PBE predicts that K2NpO4 (I4/mmm) has a formation energy of -2.48 eV/atom. As measured, K2NpO4 (phase not stated) has a formation enthalpy of -1784.3 kJ/mol (298.15 K).